Simulation summary

AuCu2Pt8 [C2/m, No. 12] was studied in r2SCAN, where its main component V_zz of the EFG tensor at Cu equals 0.90 ×10²¹ V/m², its Cu-site field-gradient asymmetry parameter equals 0.56, its absolute value of the nuclear quadrupole coupling constant of copper equals 4.81 MHz and its highest ν_NQR(Cu) equals 2.53 MHz. AlCaCuPd [R3m, No. 160] was studied in r2SCAN, where its L* value equals 83, its CIE 1976 a* coordinate equals 5, its CIELAB yellow-blue coordinate b* equals 10 and its C* (CIELAB color) equals 12. Within r2SCAN, TiMo3Mn2B4 [Amm2] is found to have an elastic stiffness constant C44 of 162 GPa, an elastic stiffness constant C55 of 229 GPa and an elastic stiffness constant C66 of 227 GPa. BrClFU [R3m, No. 160] was studied in r2SCAN+rVV10, where its effective mass of conduction electrons within the a–b plane equals 4.6 m0 and its c-axis electron effective mass equals 8.3 m0. IrNiO6Yb2 [C2/m, No. 12] was studied in HSE06, where its calculated minimum vertical gap between the valence and conduction bands equals 0.74 eV. Within r2SCAN, GaHZr [Pnma, No. 62] is found to have a Zr 4d PDOS at E_F (states/eV/Zr atom) of 0.34, a Ga 4s PDOS at E_F (states/eV/Ga atom) of 0.008, a Ga 4p PDOS at E_F (states/eV/Ga atom) of 0.066 and a H 1s PDOS at E_F (states/eV/H atom) of 0.006. AlNi4Y4 [C2/m, No. 12] was studied in r2SCAN, where its DOS at the Fermi level equals 0.79 per eV per atom. BrSbTe [P3m1, No. 156] was studied in r2SCAN+rVV10, where its effective mass of conduction electrons within the a–b plane equals 0.16 m0 and its c-axis electron effective mass equals 0.57 m0. Within r2SCAN+U, MgO12P3Ti2 [R-3c, No. 167] is found to have a n(Ti 3d) per atom summed over filled states of 2.0, a centre of gravity of the occupied Ti 3d states with respect to the top of the valence band of -5.22 eV, a n(P 3p) per atom summed over filled states of 1.0, a centre of gravity of the occupied P 3p states with respect to the top of the valence band of -7.99 eV, a n(O 2p) per atom summed over filled states of 5.1 and a centre of gravity of the occupied O 2p states with respect to the top of the valence band of -5.70 eV. Li2Ni3(P2O7)2 [P21/c] was studied in r2SCAN+U, where its average Bader volume of Li equals 3.4 Å^3, its average Bader volume of Ni equals 9.0 Å^3, its average Bader volume of P equals 2.8 Å^3 and its average Bader volume of O equals 14.3 Å^3. Within r2SCAN+U+rVV10, Cl6FeMo [P-31c, No. 163] is found to have a main component V_zz of the EFG tensor at Cl of -11.6 ×10²¹ V/m², a Cl-site field-gradient asymmetry parameter of 0.36, an absolute value of the nuclear quadrupole coupling constant of chlorine of 22.9 MHz and a highest ν_NQR(Cl) of 11.7 MHz. CrGaO4Zn [Imma, No. 74] was studied in HSE06, where its max abs(m) in Cr atomic spheres equals 2.47 μB. As5La3Ti [P6_3/mcm, No. 193] was studied in r2SCAN, where its n(La 5d) per atom summed over filled states equals 2.0, its n(La 4f) per atom summed over filled states equals 0.2, its normalized first moment of the occupied La 4f projected density of states about E_F equals -1.58 eV, its n(Ti 3d) per atom summed over filled states equals 2.8, its normalized first moment of the occupied Ti 3d projected density of states about E_F equals -2.30 eV and its n(As 4s) per atom summed over filled states equals 1.6. Sc2Zn3Ga3 [Pmmm] was studied in r2SCAN, where its n(Sc 3d) per atom summed over filled states equals 2.2, its normalized first moment of the occupied Sc 3d projected density of states about E_F equals -1.71 eV, its n(Zn 3d) per atom summed over filled states equals 9.9, its normalized first moment of the occupied Zn 3d projected density of states about E_F equals -7.33 eV, its n(Ga 4s) per atom summed over filled states equals 1.3 and its normalized first moment of the occupied Ga 4s projected density of states about E_F equals -6.29 eV. FeCoAlSi [Pmmm] was studied in r2SCAN, where its interband contribution to ε_2 at 0.5 eV equals 17, its interband contribution to ε_2 at 0.75 eV equals 17, its interband contribution to ε_2 at 1 eV equals 19, its interband contribution to ε_2 at 1.25 eV equals 20, its interband contribution to ε_2 at 1.5 eV equals 19 and its interband contribution to ε_2 at 2 eV equals 16. Within r2SCAN, BaCaGaIn [F-43m, No. 216] is found to have an average Bader volume of Ba of 28.6 Å^3, an average Bader volume of Ca of 17.0 Å^3, an average Bader volume of In of 42.6 Å^3 and an average Bader volume of Ga of 38.1 Å^3.